Simulation summary

Within r2SCAN, RuPd8 [#139] is found to have a Ru magnetic moment of 2.39 μ_B.
Within r2SCAN+rVV10, K2YPuSe4 [#10] is found to have a Pu magnetic moment of 4.82 μ_B.
Am3AsSe2 [#71] was studied in r2SCAN+rVV10, where its As magnetic moment equals -0.20 μ_B and its Se magnetic moment equals -0.11 μ_B.
BaRhIrCu [#160] was studied in r2SCAN, where its Rh magnetic moment equals 0.51 μ_B and its Ir magnetic moment equals 0.49 μ_B.
RbCe(CO3)2 [C2/c] was studied in r2SCAN+U, where its Ce magnetic moment equals 0.95 μ_B.
Within r2SCAN, Fe3Ni12Rh [P4/mmm] is found to have a Rh magnetic moment of 0.84 μ_B.
Within r2SCAN, RbEuO2 [#166] is found to have a Eu magnetic moment of 6.01 μ_B and an O magnetic moment of -0.10 μ_B.
Within r2SCAN+U, ScInCrF6 [#5] is found to have a Cr magnetic moment of 3.12 μ_B.